MgHg2Cd2Te5 (space group I-4m2), interstitial K / r2SCAN+rVV10 / relaxation volume of one K interstitial 28.6 Å3 / net cell magnetic moment change ΔM for one added K atom 0.00 μB